First-principles data

crystal	case	functional	remark	energy of the transition state with respect to the separated reactants (free molecule and glass) [eV]	barrier height from the molecule's lowest-energy configuration adjacent to the bond [eV]
Hf₂Si₂O₅N₂ in the amorphous state	reaction Hf-N + H2 → Hf-H + H-N of one molecule with one Hf-N bond, at one 2.46 Å bond picked as typical, with the attacked Hf bonded to 5 O and 3 N, and the leaving N to 1 Si and 3 Hf at angles of 94°, 94° and 127° to the bond	r2SCAN on r2SCAN+rVV10 geometries	barely checked against measurements; a learned potential made the glass; probably about 0.2 eV too low, to judge by coupled cluster on molecules; the search is unsure in glasses with a metal; a higher saddle may lie on the way	2.16	1.03